- reduced-density amorphous InGaZnO4 (ρ = 5.53 g cm⁻³), O atom (bonded to 2 In, 1 Ga and 1 Zn at 1.87 to 2.43 Å), melt-quench model no. 4, without defects: r2SCAN (remark: such values missed their lab check; a learned potential made the glass) ¹⁷O quadrupole coupling constant (C_Q) -2.72 MHz, quadrupolar asymmetry parameter ηQ 0.81